{"formula": "Pd2NBr", "sg": "P4_2", "xc": "DFT (LDA)", "density of electronic states g(E) within roughly 0.4 eV on either side of the Fermi level [states/eV per atom]": 0.608}
{"formula": "GeTeO4", "sg": "Cmmm", "xc": "MACE-MPA-0+D3(BJ) (machine-learned potential)", "remark": "without LO-TO splitting", "highest phonon wavenumber at q = 0 (without LO–TO splitting) [cm-1]": 634}
{"formula": "AuSb4", "sg": "Ccce", "xc": "DFT-PBEsol", "V/N [Å3/atom]": 26.1}
{"formula": "Al10P8SbAs", "sg": "Pm", "xc": "DFT-r2SCAN", "calculated energy band gap [eV]": 0.70}